Computed values

- NiO2 (R-3m), sheet, 2 layers: DFT (LDA) electron effective mass 0.89 m_e
- triclinic Al4In2N5As (P1): DFT-PBEsol electron effective mass 0.18 m_e
- rhombohedral ZnAlPS (R3m): r²SCAN+D3(BJ)-ATM electron effective mass 0.37 m_e
- trigonal Rb2LiCrBr6 (P-3m1): DFT-r2SCAN (remark: doubtful) electron effective mass 1.50 m_e
- monoclinic ordered ZnSe0.5Te0.5 (Cm): DFT (LDA) electron effective mass 0.07 m_e
- monoclinic Sb2SSeI2 (Pm), two-dimensional structure, 1 ML: rVV10 electron effective mass 0.31 m_e
- monoclinic ordered GaSe0.75S0.25 (Cm): DFT (LDA) electron effective mass 0.13 m_e
- monoclinic PbSbO2I (P21/m): DFT-HSE06 (remark: doubtful) electron effective mass 0.71 m_e
- monoclinic ordered K0.5Rb1.5TeBr4I2 (Pm): DFT-PBEsol electron effective mass 0.43 m_e
- Sn2PtS6 (C2/m), sheet, 2 layers: DFT (LDA) electron effective mass 0.69 m_e
- rhombohedral LiCrSe2 (R-3m): r²SCAN+rVV10 electron effective mass 0.82 m_e
- monoclinic AuAlSeS (Cm): HISS (remark: doubtful) electron effective mass 0.30 m_e
- Cd4HgS2Se3 (Cm): DFT-r2SCAN electron effective mass 0.09 m_e
- rhombohedral ordered Mg0.4Zn0.6S0.6Te0.4 (R3m): r²SCAN+SOC electron effective mass 0.22 m_e
- orthorhombic RbSr2BiO5 (Immm): DFT-PBEsol electron effective mass 0.54 m_e
- monoclinic SrScAgTe3 (P21/m): DFT-PBEsol (remark: doubtful: the gap is so narrow that the bands may be inverted) electron effective mass 0.43 m_e
- CrPS3Te (C2/m), sheet, 1 layer: DFT (LDA) electron effective mass 0.62 m_e
- Ga2SiS (I-42d): r²SCAN+D3(BJ)-ATM (remark: doubtful) electron effective mass 0.45 m_e
- trigonal TlMnAsI6 (P312): DFT-r2SCAN electron effective mass 0.62 m_e
- rhombohedral Bi2SSe2 (R3m), two-dimensional structure, 3L: HSE06+D3 electron effective mass 0.13 m_e
- monoclinic CdGa2SnO6 (C2/c): DFT (LDA) electron effective mass 0.23 m_e
- orthorhombic SrCrO4 (Imma): DFT-PBEsol electron effective mass 2.20 m_e
- GeGaSbSe (P3m1), sheet, 2 layers: optB86b-vdW electron effective mass 0.12 m_e
- TiP2O6F2 (P-3m1), sheet, 2 layers: DFT (LDA) electron effective mass 0.87 m_e